Simulation summary

[r2SCAN+rVV10] monoclinic Sc4Bi2SbSe [P2/m, no. 10]: mean atoms-in-molecules (AIM) basin volume for Sc = 12.3 Å³, mean atoms-in-molecules (AIM) basin volume for Bi = 39.1 Å³, mean atoms-in-molecules (AIM) basin volume for Sb = 37.9 Å³, mean atoms-in-molecules (AIM) basin volume for Se = 32.2 Å³